Computed values

Crystal & Space group & Functional & Au–neighbour distance averaged over the 3 closest atoms [Å] \\
\hline
Ba4AgAu3As2P2 & Imm2 & r2SCAN meta-GGA & 2.607 \\